Computed values

Task: estimate the r2SCAN on HSE06 geometries result for Hg incorporated on the Al sublattice in wurtzite aluminum nitride (space group P63mc) (charge 0, spin 1/2, about C3v symmetry, nucleus: N with 3 Al at 1.89 Å and 1 Hg at 2.27 Å, with the most spin) (remark: in a test radical the isotropic part was over 25% off the all-electron value).
Answer: ¹⁴N Fermi contact hyperfine constant 31.3 MHz and ¹⁴N anisotropic hyperfine constant b (A∥ = a + 2b) 24.9 MHz

Q: What does r2SCAN on HSE06 geometries give for O on N's site next to a vacancy of B in BN (space group F-43m) (charge +1, spin 3/2, about C3v symmetry, nucleus: N with 3 B at 1.53 Å, with the most spin, mean of 3 alike) (remark: a state with opposed spins is lower; not HSE06's ground state; in a test radical the isotropic part was over 25% off the all-electron value)?
A: The ¹⁴N Fermi contact hyperfine constant is 20.1 MHz and the ¹⁴N anisotropic hyperfine constant b (A∥ = a + 2b) is 12.3 MHz.